First-principles data

DFT-r2SCAN predicts that NbNiAl (I4mm) has an electric field gradient Vzz at Nb of 1.76 ×10²¹ V/m², an asymmetry parameter of the electric field gradient at Nb of 0.00, a Nb quadrupolar coupling constant CQ (absolute value) of 13.6 MHz, a max. NQR freq. (Nb) of 2.27 MHz, an electric field gradient Vzz at Ni of -1.70 ×10²¹ V/m² and an asymmetry parameter of the electric field gradient at Ni of 0.00.

DFT-r2SCAN gives the 119Sn Mössbauer spectrum of LaYCo2Sn2C (Cm) an average isomer shift relative to CaSnO3 or SnO2 of 1.80 mm/s.

r²SCAN + spin-orbit coupling predicts that RuFeCrSi (F-43m, No. 216) has a MAE per unit volume of -0.54 MJ/m³ and a MAE of -0.080 meV per magnetic atom.

r²SCAN+U gives BaSrInWO6 (C2/c) a hole eff. mass (3° from bc-plane normal) of 4.3 m0, a mh* (∥ b) of 11 m0 and a hole effective mass at 3 degrees from the crystallographic c direction of 15 m0.

DFT-r2SCAN gives Ag8Se (I4/mmm) a formation energy of 0.0 eV atom⁻¹.

DFT-r2SCAN gives AgPt4Pd (P4/mmm, No. 123) a bulk modulus of 215 GPa.

DFT-r2SCAN gives PbRhLa (P-62m, No. 189) an unscreened Drude plasma frequency ħω_p of 2.85 eV, a lowest principal unscreened plasma frequency of 2.68 eV, an energy of the lowest plasmon mode of 12.68 eV, a solar absorptance of an opaque sample of 47 %, a fraction of daylight transmitted by a 10-nm-thick film of 23 % and a hyperbolic bandwidth of 0.00 eV.

DFT-r2SCAN gives OsPaK2O6 (Fm-3m, No. 225) a Curie-Weiss temperature θCW of -511 K.

r²SCAN+U gives FeGaF6 (R-3) a mean Bader atomic volume of iron of 7.2 Å3, a mean Bader atomic volume of gallium of 6.4 Å3 and a mean Bader atomic volume of fluorine of 13.8 Å3.

DFT-r2SCAN gives alpha-WB (I41/amd) a second-order elastic constant C11 of 598 GPa, a second-order elastic constant C12 of 242 GPa, a second-order elastic constant C13 of 241 GPa, a second-order elastic constant C33 of 618 GPa, a second-order elastic constant C44 of 243 GPa and a second-order elastic constant C66 of 269 GPa.

DFT-r2SCAN gives Sn5Nb6Sc (R-3m, No. 166) a resistivity–mean free path product along the worst axis of 94.3 ×10⁻¹⁶ Ω m².

DFT-r2SCAN gives MoO2F2 (Cmcm, No. 63) an Eg (r2SCAN, no SOC) of 3.36 eV.